Task: estimate the r2SCAN+rVV10 result for an unsupported (111) nanosheet comprising 5 cationic layers of orthorhombic Pca21-HfO2 (bulk P along [001], H2O surface density of 6 per 45 Å² on each of the two faces) (remark: not checked against measurements).
Answer: spacing between cation layers 1 and 2 (counted from the polarization's positive face) 2.965 Å, spacing between cation layers 2 and 3 (counted from the polarization's positive face) 2.962 Å, spacing between cation layers 3 and 4 (counted from the polarization's positive face) 2.959 Å and spacing between cation layers 4 and 5 (counted from the polarization's positive face) 2.950 Å